Computed values

* NaCl-type MgO with 4 Zn substituted for Mg per 16 formula units, single SQS, relaxed to zero stress: r2SCAN+rVV10 (remark: not checked against measurements) energy relative to 0.75 rock-salt MgO + 0.25 wurtzite ZnO 34.3 meV per formula unit